DFT results

| Formula | Space group | System | Theory | Remark | Result |
|---|---|---|---|---|---|
| alpha-quartz silicon dioxide | P3221 | Mg-N pair (Mg(Si)–N(O)), charge +2, C1 symmetry, atom: the defect's N, with 2 O as neighbours | DFT (r2SCAN) | - | single-atom spring constant k_max along the stiffest direction with all other atoms clamped 46.5 eV/Å²; intermediate principal value of the onsite force-constant tensor Φ_ii (all other atoms clamped) 11.0 eV/Å²; on-site IFC (softest axis, other atoms fixed) 3.44 eV/Å² |
| Si (silicon) | - | S-Cl pair (S(Si)–Cl(i)), charge +1, Cs symmetry, atom: the defect's Cl, with 1 Si as neighbours | DFT (r2SCAN) | - | single-atom spring constant k_max along the stiffest direction with all other atoms clamped 26.1 eV/Å²; intermediate principal value of the onsite force-constant tensor Φ_ii (all other atoms clamped) 0.60 eV/Å²; on-site IFC (softest axis, other atoms fixed) 0.57 eV/Å² |
| 4H-SiC | P63mc | As on Si's site next to interstitial H, 4H polytype, charge 0, Cs symmetry, atom: the defect's H, with 3 Si, 1 As and 3 C as neighbours | DFT (r2SCAN) | - | single-atom spring constant k_max along the stiffest direction with all other atoms clamped 7.95 eV/Å²; intermediate principal value of the onsite force-constant tensor Φ_ii (all other atoms clamped) 7.57 eV/Å²; on-site IFC (softest axis, other atoms fixed) 7.29 eV/Å²; ΔZPE (H − D, harmonic approximation) 77 meV |
| baddeleyite-type hafnia | - | Al-H pair (Al(Hf)–H(i)), charge -2, C1 symmetry, atom: the defect's H, with 3 Hf and 6 O as neighbours | DFT (r2SCAN) | - | single-atom spring constant k_max along the stiffest direction with all other atoms clamped 7.17 eV/Å²; intermediate principal value of the onsite force-constant tensor Φ_ii (all other atoms clamped) 6.17 eV/Å²; on-site IFC (softest axis, other atoms fixed) 3.13 eV/Å²; ΔZPE (H − D, harmonic approximation) 64 meV |
| β-silicon nitride | - | C-O pair (C(Si)–O(i)), charge -2, C1 symmetry, atom: the defect's C, with 1 O and 2 N as neighbours | DFT (r2SCAN) | further local modes may be missing | single-atom spring constant k_max along the stiffest direction with all other atoms clamped 78.8 eV/Å²; intermediate principal value of the onsite force-constant tensor Φ_ii (all other atoms clamped) 41.4 eV/Å²; on-site IFC (softest axis, other atoms fixed) 17.6 eV/Å² |
| MgO (magnesia) | - | H-H pair (H(i)–H(i)), charge 0, C3v symmetry, atom: one of the defect's two H, with 1 H and 4 Mg as neighbours | DFT (r2SCAN) | the structure may be metastable in r2SCAN; the structure changed as it relaxed | single-atom spring constant k_max along the stiffest direction with all other atoms clamped 31.2 eV/Å²; intermediate principal value of the onsite force-constant tensor Φ_ii (all other atoms clamped) 5.63 eV/Å²; on-site IFC (softest axis, other atoms fixed) 5.54 eV/Å²; ΔZPE (H − D, harmonic approximation) 89 meV |